Simulation summary

We ran GGA-PBE on a (001) film of NiFe (about 9 Å thick ({110} on the underlying cubic axes), with Mn for the outermost Fe) and found that its mean nearest-neighbor separation is 2.463 Å, its thickness between the outermost atoms is 7.790 Å and its distance from a substituted site to the nearest host atom in the film is 2.530 Å.
When a (111)-oriented surface of vacancy-ordered double perovskite Rb2TeCl6 (12.2 Å thin film) is calculated with r²SCAN, the mean nearest-neighbor separation is 2.762 Å, the slab thickness between the outermost nuclei is 8.877 Å and the min. internuclear distance is 2.535 Å.
We ran GGA-PBE on a (110)-cut slab of AgCuNiSn (about 9 Å thick, with gold in place of the outermost tin) and found that its mean nearest-neighbor separation is 2.600 Å, its thickness between the outermost atoms is 7.377 Å and its distance from a substituted site to the nearest host atom in the film is 2.558 Å.
When the (100) surface of Pt2GeSi (space group Pmn21) (3.6 Å film) is calculated with GGA-PBEsol, the mean nearest-neighbor separation is 2.436 Å, the slab thickness between the outermost nuclei is 2.970 Å and the min. internuclear distance is 2.399 Å.
We ran GGA-PBEsol on a (001)-oriented surface of β-CsCl (3.4 Å thin film) and found that its mean nearest-neighbor separation is 3.442 Å, its slab thickness between the outermost nuclei is 0.000 Å and its min. internuclear distance is 3.442 Å.
We ran rVV10 on a freestanding sheet of GeGaSbTe4 (space group R3m) (number of layers: 1) and found that its mean nearest-neighbor separation is 2.904 Å, its thickness between the outermost atoms is 11.14 Å and its a-axis length is 4.147 Å.
When a (100)-oriented surface of RhCo (space group Pmmn) (5.2 Å thin film) is calculated with LDA, the mean nearest-neighbor separation is 2.397 Å, the slab thickness between the outermost nuclei is 3.849 Å and the min. internuclear distance is 2.374 Å.
When the (100) surface of Mg2SnO4 (space group Pbam) (5.2 Å film) is calculated with GGA-PBE, the mean nearest-neighbor separation is 1.968 Å, the slab thickness between the outermost nuclei is 4.742 Å and the min. internuclear distance is 1.941 Å.
We ran r²SCAN on a (010)-oriented surface of Sc2GeHfO7 (space group Cm) (4.4 Å thin film) and found that its mean nearest-neighbor separation is 1.872 Å, its slab thickness between the outermost nuclei is 3.311 Å and its min. internuclear distance is 1.724 Å.
When a (11-20)-oriented surface of NaInSe2 (space group R-3m) (7.9 Å thin film) is calculated with GGA-PBEsol, the mean nearest-neighbor separation is 2.684 Å, the slab thickness between the outermost nuclei is 6.860 Å and the min. internuclear distance is 2.598 Å.
We ran r2SCAN+D3(BJ) on a freestanding sheet of VMoO5 (space group P4/n) (number of layers: 1) and found that its mean nearest-neighbor separation is 1.706 Å, its thickness between the outermost atoms is 6.346 Å and its a-axis length is 6.445 Å.
When a (010)-oriented surface of Si4C3Ge (space group Cm) (4.8 Å thin film) is calculated with GGA-PBEsol, the mean nearest-neighbor separation is 1.906 Å, the slab thickness between the outermost nuclei is 4.645 Å and the min. internuclear distance is 1.785 Å.
When the (100) surface of Ga6P5As (space group C2) (11.8 Å film) is calculated with GGA-PBE, the mean nearest-neighbor separation is 2.373 Å, the slab thickness between the outermost nuclei is 10.23 Å and the min. internuclear distance is 2.349 Å.
When a freestanding sheet of Zr2WTiSe8 (space group C2/m) (2 layers thick) is calculated with rev-vdW-DF2, the mean nearest-neighbor separation is 2.590 Å, the thickness between the outermost atoms is 9.449 Å and the avg. interlayer spacing is 6.147 Å.
When a (100)-oriented surface of ordered Nb0.5Ta0.5 (space group Cmmm) (6.5 Å thin film) is calculated with GGA-PBEsol, the mean nearest-neighbor separation is 2.733 Å, the slab thickness between the outermost nuclei is 4.691 Å and the min. internuclear distance is 2.709 Å.
When a (100)-oriented surface of Ca4Bi2O (space group I4/mmm) (11.8 Å thin film) is calculated with r²SCAN, the mean nearest-neighbor separation is 2.698 Å, the slab thickness between the outermost nuclei is 9.996 Å and the min. internuclear distance is 2.299 Å.
When the (010) surface of In2GaAlSb4 (space group Cm) (4.5 Å film) is calculated with r²SCAN, the mean nearest-neighbor separation is 2.664 Å, the slab thickness between the outermost nuclei is 3.089 Å and the min. internuclear distance is 2.602 Å.
When the (11-20) surface of PbSnSSe (space group R3m) (6.4 Å film) is calculated with GGA-PBE, the mean nearest-neighbor separation is 2.652 Å, the slab thickness between the outermost nuclei is 4.184 Å and the min. internuclear distance is 2.537 Å.
We ran GGA-PBE on the (010) surface of LiBC5 (space group Amm2) (11.5 Å film) and found that its mean nearest-neighbor separation is 1.528 Å, its slab thickness between the outermost nuclei is 10.25 Å and its min. internuclear distance is 1.253 Å.
We ran GGA-PBEsol on the (11-20) surface of CdHgS2 (space group R3m) (6.2 Å film) and found that its mean nearest-neighbor separation is 2.476 Å, its slab thickness between the outermost nuclei is 4.481 Å and its min. internuclear distance is 2.446 Å.
We ran r²SCAN on the (100) surface of PdP2 (space group C2/c) (8.8 Å film) and found that its mean nearest-neighbor separation is 2.234 Å, its slab thickness between the outermost nuclei is 5.977 Å and its min. internuclear distance is 2.199 Å.
When a (11-20)-oriented surface of wurtzite InSb (9.4 Å thin film) is calculated with GGA-PBE, the mean nearest-neighbor separation is 2.847 Å, the slab thickness between the outermost nuclei is 7.560 Å and the min. internuclear distance is 2.831 Å.
We ran GGA-PBEsol on a (10-10)-oriented surface of Cd3Hg3S3TeSe2 (space group P31m) (6.4 Å thin film) and found that its mean nearest-neighbor separation is 2.516 Å, its slab thickness between the outermost nuclei is 4.694 Å and its min. internuclear distance is 2.442 Å.
We ran GGA-PBEsol on the (0001) surface of α-quartz SiO2 (space group P3221) (10.9 Å film) and found that its mean nearest-neighbor separation is 1.599 Å, its slab thickness between the outermost nuclei is 10.00 Å and its min. internuclear distance is 1.525 Å.